First-principles data

Crystal  Symmetry  System  Theory  Remark  Result
keatite (SiO2)  -  Se on the Si site (site 1 of 2), site fraction 1/12  r2SCAN meta-GGA  doubtful  unit-cell parameter c 8.918 angstrom; relative change in mean atomic volume -4.819 %
Ca2Pd3Al4Ge  P-4m2  Si substituting for Al (site 3 of 3), 25% Si  r2SCAN meta-GGA  -  unit-cell parameter c 10.78 angstrom; mean distance between the dopant and its 5 nearest neighbours 2.506 angstrom; relative change in mean atomic volume -2.243 %